Formula & Space group & Case & Functional & Remark & Result \\
\hline
Rb$_{2}$O$_{6}$IBr & Cm & - & MACE-MPA-0 (machine-learned potential) & - & G$_{H}$ 9.87 GPa; E$_{Hill}$ 24.49 GPa; Poisson's ratio from the Hill-averaged bulk and shear moduli 0.240; longitudinal sound speed in the polycrystalline material 2.734 km s⁻¹; transverse acoustic velocity v$_{T}$ in polycrystalline form 1.599 km s⁻¹; elastic-constant Debye temperature T$_{D}$ 193.3 K \\
Li$_{3}$EuPt$_{3}$Ni$_{5}$ & R3m & - & PBE+U & - & V/N 15.3 Å3/atom \\
TiO$_{2}$-II & Pbcn & under uniaxial strain of +1.6% in the [001] direction & MACE-MPA-0 (machine-learned potential) & - & energy relative to the unstrained structure 2.031 meV per atom; stress along the uniaxial loading direction (positive for tension) 3.873 GPa \\
BN & - & isolated sheet, +2% in-plane biaxial strain & PBE & without LO-TO splitting & highest optical phonon frequency at Γ 1234 1/cm \\